First-principles data

| Formula | Space group | Theory | Bulk modulus K [GPa] |
|---|---|---|---|
| tetragonal TeMoO6 | P4/mmm | SevenNet-0 (machine-learned potential) | 174 |